| Compound | Space group | Method | Result |
|---|---|---|---|
| K2Ba(SO4)2 | R-3m, rhombohedral | HSE06 hybrid DFT | calculated minimum direct energy gap 7.81 eV; calculated band gap including spin-orbit coupling 7.82 eV |
| ZrRuIn5 | P4/mmm, tetragonal | r2SCAN meta-GGA | ⟨q_Bader⟩(Zr) 1.21 e; ⟨q_Bader⟩(Ru) -0.88 e; ⟨q_Bader⟩(In) -0.07 e |